Computed values

With HSE06+D3(BJ), we obtain for beta-SeO2 [Pmc21] a calculated widest gap near the Fermi level of 5.192 eV and a calculated gap between filled and empty levels of 5.192 eV. Calculations on a neutral aluminum monovacancy (v_Al) (14-fold site) in tetragonal VNi2Al3 [P4/mmm] (24-atom simulation cell) with vdW-DF2 yield a density of states within about 0.4 eV of the Fermi level of 0.615 states/eV per atom. With r2SCAN meta-GGA, we obtain for hexagonal La3Co3Bi [P63/m] a formation energy of -0.32 eV/atom. Calculations on tellurium-site phosphorus (PTe) in rhombohedral PtTe [R-3m] (substituted fraction x = 1/26) with rVV10 yield a substitution energy of 0.21 eV. With r2SCAN meta-GGA, we obtain for a rhombohedral Sc4IrCu2Al(10-10) slab [R-3m] (thickness t = 5.3 Å) a work function of 3.43 eV. With r2SCAN meta-GGA, we obtain for a neutral platinum-on-niobium antisite defect (PtNb) in tetragonal NbRu2Pt [P4/mmm] (32-atom supercell, elemental reference states) a formation energy of 2.62 eV. Calculations on rhombohedral K5LiAs2 [R-3m] with MACE-MPA-0 (machine-learned potential) yield a formation energy of -0.36 eV/atom. With GAM, we obtain for the (001) surface of IrCo2 [C2/m] (11.6 Å film) a magnetic moment of 1.55 μB/atom.